- CsZnAlF6 in Imma: DFT (PBE) V/N 15.2 Å³/atom